compound  space group  case  method  remark  total magnetization of the cell [μB]  highest spin moment of any atom [μB]
elpasolite-type FeLiK2F6  -  bromine substituting for fluorine, 1 in 24  r²SCAN-L  -  20  4.136
Li2H6PtO6  P-3  lead substituting for lithium, 1 in 6  r²SCAN+D3(BJ)  -  1  0.196
K2Li2ZrTe4  C2  Y substituting for Zr, 1 in 4  vdW-DF2  doubtful  0.169  0.020
21R-SiC  -  bismuth substituting for silicon (site 2 of 7), 14.3% Bi  r2SCAN meta-GGA  -  1  0.487